DFT results

MgZrNi₂Bi₂ (I4̄2d, #122), (110) face, 4.4 Å film by r2SCAN => mean distance to the nearest neighbour 2.508 Å, distance between the film's outermost nuclei 2.881 Å, shortest distance between two atoms 2.342 Å
Pt₅Al (P6̄2m, #189), (101̄0) face, 16.6 Å film by r2SCAN => mean distance to the nearest neighbour 2.648 Å, distance between the film's outermost nuclei 15.15 Å, shortest distance between two atoms 2.474 Å
Hf₂Ni₂Zn₃ (C2/m, #12), (100) face, 8.2 Å film by r2SCAN => mean distance to the nearest neighbour 2.430 Å, distance between the film's outermost nuclei 6.235 Å, shortest distance between two atoms 2.404 Å
CaCuZnAl (R3m, #160), (112̄0) face, 6.4 Å film by r2SCAN => mean distance to the nearest neighbour 2.584 Å, distance between the film's outermost nuclei 4.483 Å, shortest distance between two atoms 2.421 Å